First-principles data

O site occupied by F in a stack of amorphous HfO$_2$ between two TiN(111) contacts with an extra 5.2 O per nm², 1.9 Å from the electrode's outer plane at interface 1, at a site bonded to 1 Hf + 3 Ti, 8.6×10¹³ per cm² by HSE06 (remark: one site in one model; the defect moves or rebonds away from this site; run without spin; unstable Bader basins) → defect-to-electrode electron transfer (Bader charge analysis) 0.10, QTAIM atomic charge of F -0.85 e